First-principles data

Q: What does TASK give for a Si vacancy near the interface of nitrided SiO2 on Si0.75Ge0.25(110) strained to Si (Si0.75Ge0.25 side of interface 1, d = 2.7 Å, NN = 2 Ge + 2 Si) (remark: one site in one model; one charge is only metastable; a nearby site is lower; a lower state of another sort isn't counted; the defect moves or rebonds away from this site; includes a wider rearrangement of the stack; its rebonding leaves an atom further out short of a bond; not converged with the cell's size; the same calculation in HSE06 missed its lab check)?
A: The ε(+1/0) − E_VBM, Si0.75Ge0.25 is -0.13 eV.